Computed values

Calculations on Hf2 Mo1 Zn2 (Cmmm, orthorhombic) with DFT-r2SCAN yield an incompressibility of 129 GPa. With DFT-r2SCAN, we obtain for Ca1 O3 S1 (P21/m, monoclinic) an incompressibility of 72 GPa.